First-principles data

Formula  Space group  Method  Calculated bandgap energy [eV]
Mn3S2Se  P63mc  HSE06 hybrid DFT  1.94